LiCa4Sb3O [I4/mcm] by r²SCAN+rVV10 => ΔE_f -1.58 eV per atom
Ba2BrInO3 [P4/nmm] by DFT (r2SCAN) => ΔE_f -2.49 eV per atom
manganese monochloride [I4/mmm] by r²SCAN+U+rVV10 => ΔE_f -0.79 eV per atom
Cr3WO6 [R-3] by r²SCAN+U => ΔE_f -2.17 eV per atom
Cr3O2 [Cccm] by DFT (r2SCAN) => ΔE_f -1.18 eV per atom